TiSn2NbSe8 (P3m1), -2% biaxial strain in the (0001) plane
functional: r2SCAN+rVV10
average volume per atom: 24 Å3/atom